First-principles data

Compound & Symmetry & Functional & Remark & TaRh–HfRh mixing energy (P21/m endmembers as reference) [meV atom⁻¹] \\
\hline
HfTaRh$_2$ & P$\bar{1}$ & r2SCAN & doubtful: the cell and its end members may not have kept one structure & 25.27 \\